First-principles data

| Crystal | Symmetry | Case | Theory | Theoretical electronic gap between occupied and empty levels [eV] |
|---|---|---|---|---|
| ordered Sn0.75Si0.25 | P-4m2 | neutral Si-site vacancy, 32-atom cell | PBE | 0.000 |
| GaIn3As4 | R3m | - | HSE06 | 0.137 |